Q: What does r2SCAN give for Ir3 Si1 Zr2 [R-3m]?
A: The average volume per atom is 16.2 Å^3/atom.

Task: estimate the r2SCAN result for Be1 F6 Na1 Sb1 [P21].
Answer: crystal density 3.38 g/cm^3, E_compound − E_competing phases 45 meV per atom and E_coh 4.33 eV/atom

Q: What does PBE0 give for β-NaFeO2?
A: The computed band gap Eg is 5.38 eV.

Task: estimate the DD-r²SCANH with spin-orbit coupling result for Ba3 O3 Si1 [P4/nbm].
Answer: smallest vertical gap relative to the band gap Eg, both from DD-r2SCANH 0.00 eV

In experiments on O2 Si1 (C2221), the density is 2.26 g/cm³ (α-tridymite, natural mineral). In experiments on O2 Si1 (phase not stated), the cohesive energy is 6.41 eV per atom.
Task: estimate the r2SCAN result for O2 Si1 [C2221].
Answer: crystal density 2.23 g/cm^3, E_compound − E_competing phases 9 meV per atom and E_coh 6.46 eV/atom

Q: What does r2SCAN give for trirutile-type MgTa2O6?
A: The modulus of rigidity is 102 GPa and the Young's modulus is 259 GPa.

Task: estimate the HSE06 result for F6 Hf1 Sr1 [Cmme].
Answer: ΔHf -4.03 eV/atom

Task: estimate the r²SCAN+rVV10 result for C7H2NBr3 [P21/m].
Answer: crystal density 2.71 g/cm^3, E_compound − E_competing phases 328 meV per atom and E_coh 5.04 eV/atom